Calculated properties

crystal; case; theory; remark; log10 of the net turnover frequency in s⁻¹ at 150 °C, neglecting competing reactions; log10 of the net turnover frequency in s⁻¹ at 250 °C, neglecting competing reactions; log10 of the net turnover frequency in s⁻¹ at 350 °C, neglecting competing reactions
methylated amorphous SiO2 as a model for SiOCH, with 2.8 Si–CH3 nm⁻² and 1.4 OH nm⁻²; "reaction O-H* + Ru(cymene)(chd) → O-Ru(cymene)(chd·H)* (Ru(cymene)(chd) = (1,3-cyclohexadiene)(p-cymene)ruthenium) at a full inhibitor layer of acetic acid (bound by AcOH + OH* → C2H3O2* + H2O; 0.7 per nm²), A = 1.45 nm², P = 10 Pa"; transition-state theory on HSE06-D3(BJ)//r²SCAN+rVV10; "not checked against measurements; from a constrained structure, not a true saddle; one patch of a glass that a learned potential made; the product can fall back, so it assumes a further step that takes 1 s; the slab may have a lower form; with estimated vibrations"; -18.7; -16.0; -15.8